Computed values

- the reaction Ru(dmbd)(CO)3* → Ru(CO)3* + dmbd* on Ru(10-15), dmbd: 2,3-dimethylbutadiene: harmonic transition-state theory on r²SCAN+rVV10//rev-vdW-DF2 (remark: the same calculation in rev-vdW-DF2 missed its lab check on barriers; the path may rise further; it probably has a faster way to split; only an estimate, as no saddle converged) log10 of the rate constant of the forward reaction in s⁻¹ at 200 °C 4.7, log10 of the rate constant of the forward reaction in s⁻¹ at 300 °C 6.3, log10 of the rate constant of the forward reaction in s⁻¹ at 400 °C 7.4, base-10 logarithm of the per-site reverse rate constant in s⁻¹ at 300 °C and unit coverages -12.2, reactive sticking coefficient at 300 °C (log10) 0.0
- reaction Mo(CH2CHCH2)Cp(CO)2* → Mo(CH2CHCH2)Cp(CO)* + CO* on Mo(110) precovered with 1.7 (Cp) per nm², periodic surface cell of 1.75 square nanometres: harmonic transition-state theory on r²SCAN+rVV10//rev-vdW-DF2 (remark: the same calculation in rev-vdW-DF2 missed its lab check on clean surfaces' barriers; an adsorbed state may be short-lived; may be too fast, as any rise to the separated fragments isn't counted) log10 of the rate constant of the forward reaction in s⁻¹ at 200 °C 8.9, log10 of the rate constant of the forward reaction in s⁻¹ at 300 °C 9.6, log10 of the rate constant of the forward reaction in s⁻¹ at 400 °C 10.0
- reaction Rh(acac)(cod)* + O* → Rh(cod)* + CH3C(O)2CHC(CH3)O* on Rh(111), acac: acetylacetonate, cod: 1,5-cyclooctadiene: harmonic transition-state theory on r²SCAN+rVV10//rev-vdW-DF2 (remark: the same calculation in rev-vdW-DF2 missed its lab check on barriers; the saddle is only one stage's, and another may be higher; DFT didn't follow the whole path; the slab's lower magnetic state isn't used) lg(kf/s⁻¹) at 200 °C, site-normalised, unit coverages -1.8, lg(kf/s⁻¹) at 300 °C, site-normalised, unit coverages 0.8, lg(kf/s⁻¹) at 400 °C, site-normalised, unit coverages 2.6, base-10 logarithm of the per-site reverse rate constant in s⁻¹ at 300 °C and unit coverages 9.0
- reaction Zn(hfac)* → Zn* + hfac* on Ir(111), hfac: hexafluoroacetylacetonate: harmonic transition-state theory on rev-vdW-DF2 (remark: this method missed its lab check on barriers) log10 of the rate constant of the forward reaction in s⁻¹ at 200 °C 7.3, log10 of the rate constant of the forward reaction in s⁻¹ at 300 °C 8.2, log10 of the rate constant of the forward reaction in s⁻¹ at 400 °C 8.7, base-10 logarithm of the per-site reverse rate constant in s⁻¹ at 300 °C and unit coverages 11.2